DFT results

Compound; Space group; Case; Method; Result
InTaO3; Pm-3m; -; HSE06; calculated smallest valence-to-conduction band separation at the same k-point 0.45 eV
orthorhombic Cr₂Be₃Si; Cmcm; spin-unpolarized; r2SCAN; "volumetric mass density 4.69 g/cm^3; cohesive energy E_c 4.01 eV/atom; Fermi-level density of states 0.564 per eV per atom"
tetragonal Sr₂MnO₃F; P4/nmm; -; r2SCAN; "site magnetic moment (max.) 3.05 μ_B; saturation magnetisation μ_0M_s 0.00 T; energy of the lowest non-ferromagnetic order relative to the ferromagnetic state -18 meV per magnetic atom"
antifluorite rubidium monoxide; Fm3̄m; -; diffusion Monte Carlo on cohesion (with LDA's fixed nodes, against r²SCAN+rVV10); DMC correction to the cohesive energy -0.10 eV/atom